formula  symmetry  system  functional  remark  surface energy γ [J/m²]
Rb₂PdH₄  I4/mmm  (100) face, 6.0 Å slab  SOGGA  doubtful: it includes the strain energy of another functional's geometry  0.19
Tl2TiCl2Br4  C2/m  (001) surface, 11.7 Å film  HISS+SOC  doubtful: it includes the strain energy of another functional's geometry  0.04
UCuBi₂  P4/nmm  (100) face, 6.8 Å slab  HISS  not the ground state; doubtful: it includes the strain energy of another functional's geometry  0.53
La₃Ni₇Cu₂  C2/m  (100) face, 12.3 Å slab  GGA-PBEsol  -  1.52
CoNiGe  P6̄2m  (101̄0) face, 17.1 Å slab  HSE  doubtful: it includes the strain energy of another functional's geometry  -1.21
CoNiZnGe  F-43m  (110) surface, 4.0 Å film  HSE12s  doubtful: it includes the strain energy of another functional's geometry  1.04
YPd7Si2  I4/mmm  (100) surface, 8.0 Å film  r²SCAN  -  1.57
Ag₂HgBr₄  I4̄2m  (101) face, 5.4 Å slab  r²SCAN  -  0.11